Within HSE06 with spin–orbit coupling, CuScSeS [C2/m] is found to have a thermoelectric power of the undoped crystal at 900 K of 218 uV/K.

Within r2SCAN with spin–orbit coupling, Ag2HgSnTe2S2 [Fmm2] (remark: The undoped crystal's own electrons and holes change the coefficient by 10 μV/K or more up to 10¹⁹ per cm³ at 300 K, up to 10²⁰ at 600 K and up to 10²⁰ at 900 K, and the second set's often at heavier doping and lower temperature too. Those values, of which some even have their sign reversed, hang on the overlap, and on giving electrons and holes the same relaxation time. r2SCAN can close a real gap. HSE06 gives these bands a gap of 0.29 eV) is found to have a thermoelectric power of the undoped crystal at 300 K of 0 uV/K, a thermoelectric power of the undoped crystal at 600 K of -12 uV/K and a thermoelectric power of the undoped crystal at 900 K of -22 uV/K.

Within r2SCAN with spin–orbit coupling, Pd3S [Cmcm] (remark: The undoped crystal's own electrons and holes change the coefficient by 10 μV/K or more up to 10²¹ per cm³ at 300 K, up to 10²¹ at 600 K and up to 10²¹ at 900 K, and the second set's often at heavier doping and lower temperature too. Those values, of which some even have their sign reversed, hang on the overlap, and on giving electrons and holes the same relaxation time. r2SCAN can close a real gap. HSE06 gives these bands no gap) is found to have a thermoelectric power of the undoped crystal parallel to the c axis at 300 K of -7 uV/K, a thermoelectric power of the undoped crystal parallel to the c axis at 600 K of -19 uV/K and a thermoelectric power of the undoped crystal parallel to the c axis at 900 K of -29 uV/K.

TaSe3 [P21/m] was studied in HSE06 with spin–orbit coupling, where its intrinsic Seebeck coefficient along the least conductive principal axis at 300 K equals 121 uV/K, its intrinsic Seebeck coefficient along the least conductive principal axis at 600 K equals 134 uV/K and its intrinsic Seebeck coefficient along the least conductive principal axis at 900 K equals 104 uV/K.

SnTaO3 [C2] was studied in HSE06 with spin–orbit coupling, where its thermoelectric power of the undoped crystal at 300 K equals -47 uV/K, its thermoelectric power of the undoped crystal at 600 K equals -71 uV/K and its thermoelectric power of the undoped crystal at 900 K equals -82 uV/K.

TlPt2S3 [P-3m1] was studied in r2SCAN with spin–orbit coupling (remark: The undoped crystal's own electrons and holes change the coefficient by 10 μV/K or more up to 10¹⁹ per cm³ at 900 K, and the second set's often at heavier doping and lower temperature too. Those values hang on the gap, and on giving electrons and holes the same relaxation time. r2SCAN usually makes a gap too narrow. HSE06 gives these bands a gap of 1.51 eV), where its Seebeck tensor component S_aa at 600 K without doping equals -354 uV/K, its Seebeck tensor component S_aa at 900 K without doping equals -300 uV/K, its thermoelectric power of the undoped crystal parallel to the c axis at 600 K equals -173 uV/K and its thermoelectric power of the undoped crystal parallel to the c axis at 900 K equals -156 uV/K.

Within HSE06 with spin–orbit coupling, BiAsTe3 [P21/m] is found to have an intrinsic Seebeck coefficient along the least conductive principal axis at 300 K of -439 uV/K, an intrinsic Seebeck coefficient along the least conductive principal axis at 600 K of -80 uV/K and an intrinsic Seebeck coefficient along the least conductive principal axis at 900 K of -1 uV/K.

HfTi2Ni2Pd2As4 [Pm] was studied in HSE06 with spin–orbit coupling, where its thermoelectric power of the undoped crystal at 300 K equals -14 uV/K, its thermoelectric power of the undoped crystal at 600 K equals -10 uV/K and its thermoelectric power of the undoped crystal at 900 K equals -2 uV/K.

BaZnZr2N4 [Cmcm] was studied in r2SCAN with spin–orbit coupling (remark: The undoped crystal's own electrons and holes change the coefficient by 10 μV/K or more up to 10¹⁹ per cm³ at 900 K, and the second set's often at heavier doping and lower temperature too. Those values hang on the gap, and on giving electrons and holes the same relaxation time. r2SCAN usually makes a gap too narrow. HSE06 gives these bands a gap of 1.49 eV), where its Seebeck tensor component S_aa at 600 K without doping equals -502 uV/K, its Seebeck tensor component S_aa at 900 K without doping equals -360 uV/K, its intrinsic Seebeck coefficient along the b axis at 600 K equals -529 uV/K, its intrinsic Seebeck coefficient along the b axis at 900 K equals -394 uV/K, its thermoelectric power of the undoped crystal parallel to the c axis at 600 K equals -113 uV/K and its thermoelectric power of the undoped crystal parallel to the c axis at 900 K equals -144 uV/K.

PtSe4 [P21/c] was studied in r2SCAN with spin–orbit coupling (remark: The undoped crystal's own electrons and holes change the coefficient by 10 μV/K or more up to 10²¹ per cm³ at 300 K, up to 10²¹ at 600 K and up to 10²¹ at 900 K, and the second set's often at heavier doping and lower temperature too. Those values, of which some even have their sign reversed, hang on the overlap, and on giving electrons and holes the same relaxation time. r2SCAN can close a real gap. HSE06 gives these bands no gap), where its thermoelectric power of the undoped crystal at 300 K equals -11 uV/K, its thermoelectric power of the undoped crystal at 600 K equals -15 uV/K and its thermoelectric power of the undoped crystal at 900 K equals -13 uV/K.

BiO2 [C2/c] was studied in r2SCAN with spin–orbit coupling, where its thermoelectric power of the undoped crystal at 900 K equals -651 uV/K.

Within HSE06 with spin–orbit coupling, SrAg2GeSe2S2 [C2] is found to have a thermoelectric power of the undoped crystal at 600 K of -208 uV/K and a thermoelectric power of the undoped crystal at 900 K of -120 uV/K.

SrAg2S2 [P-3m1] was studied in r2SCAN with spin–orbit coupling, where its thermoelectric power of the undoped crystal at 900 K equals -466 uV/K.

Within r2SCAN with spin–orbit coupling, Ag2Se [Pnma] (remark: The undoped crystal's own electrons and holes change the coefficient by 10 μV/K or more up to 10¹⁹ per cm³ at 300 K, up to 10²⁰ at 600 K and up to 10²⁰ at 900 K, and the second set's often at heavier doping and lower temperature too. Those values hang on the gap, and on giving electrons and holes the same relaxation time. r2SCAN usually makes a gap too narrow. HSE06 gives these bands a gap of 0.28 eV) is found to have a thermoelectric power of the undoped crystal parallel to the c axis at 300 K of 60 uV/K, a thermoelectric power of the undoped crystal parallel to the c axis at 600 K of 93 uV/K and a thermoelectric power of the undoped crystal parallel to the c axis at 900 K of 86 uV/K.

CuGa2AsSe2 [I-4m2] was studied in HSE06 with spin–orbit coupling, where its thermoelectric power of the undoped crystal at 600 K equals -485 uV/K and its thermoelectric power of the undoped crystal at 900 K equals -315 uV/K.

Within r2SCAN with spin–orbit coupling, Ti3AlC2 [P63/mmc] (remark: The undoped crystal's own electrons and holes change the coefficient by 10 μV/K or more up to 10²¹ per cm³ at 300 K, up to 10²¹ at 600 K and up to 10²¹ at 900 K, and the second set's often at heavier doping and lower temperature too. Those values hang on the overlap, and on giving electrons and holes the same relaxation time. r2SCAN can close a real gap. HSE06 gives these bands no gap) is found to have a thermoelectric power of the undoped crystal at 300 K of 12 uV/K, a thermoelectric power of the undoped crystal at 600 K of 18 uV/K and a thermoelectric power of the undoped crystal at 900 K of 22 uV/K.